DFT results

- methylated amorphous SiO2 (a model of SiOCH), with 2.8 Si-CH3 and 1.4 OH per nm², reaction O-H* + benzaldehyde → O-(benzaldehyde·H)*, 1.45 nm² cell: rev-vdW-DF2//r2SCAN+rVV10 (remark: r2SCAN+rVV10 missed its lab check on barriers; one patch of a glass that a learned potential made; the slab may have a lower form) TS energy relative to separated reactants 0.67 eV
- β-Si3N4(0001) with 6.0 NH2 and 6.0 NH per nm², etch step (*N)2(*NH)GeF + HCl(g) → (*N)2GeClF···*NH2 (HCl adding across the Ge-N back bond (to *NH); Ge in place of the reacting Si atom), 1.50 nm² cell: HSE06-D3(BJ)//r2SCAN+rVV10 with a ωB97M-V cluster correction (remark: r2SCAN+rVV10 missed its lab check on barriers; a higher saddle may lie on the way) barrier height relative to the separated reactants 0.41 eV, reverse energy barrier ΔE‡ relative to an intermediate 0.98 eV
- bare Ru(0001) slab, reaction MoO2Cl2 → MoOCl2* + O* at a full inhibitor layer of butylphosphonic acid (bound by BuPO3H2 → PC4H10O3* + ½ H2; 5.7 per nm²), simulation cell cross-section 1.57 nm²: r2SCAN+rVV10 (remark: not checked against measurements; an inhibitor lifts off the surface, over an unknown barrier; includes a rearrangement of the surface; other bonds change too; the inhibitors move aside, over an unknown barrier; the reference layer relaxed to a lower form; the top may be a constrained point on the way into the layer) TS energy relative to separated reactants 1.76 eV, ETS(inhibited) − ETS(uninhibited), each at its best site 4.82 eV
- amorphous Al2O3 surface with an OH density of 7.2 nm⁻², reaction O-H* + MoCl5 → O-MoCl4* + HCl at a full inhibitor layer of bis(dimethylamino)dimethylsilane (bound by SiMe2(NMe2)2 + H* → SiC4H12N* + C2H7N; 1.8 per nm²), simulation cell cross-section 1.11 nm²: HSE06-D3(BJ)//r2SCAN+rVV10 (remark: not checked against measurements; its electronic state is in doubt; one patch of a glass that a learned potential made; the slab has a lower form; the top may be a constrained point on the way into the layer) TS energy relative to separated reactants -0.50 eV, ETS(inhibited) − ETS(uninhibited), each at its best site 0.95 eV
- bare W(110) slab, reaction Hf(NEtMe)4 → C12H31HfN4* + H* (by C-H scission; Hf(NEtMe)4 = tetrakis(ethylmethylamido)hafnium) at a full inhibitor layer of butanal (bound by butanal → C4H7O* + ½ H2; 4.0 per nm²), less one molecule per cell,, simulation cell cross-section 1.48 nm²: r2SCAN+rVV10 (remark: not checked against measurements) TS energy relative to separated reactants -0.26 eV, barrier height measured from the adsorbed state 0.86 eV, ETS(inhibited) − ETS(uninhibited), each at its best site 3.15 eV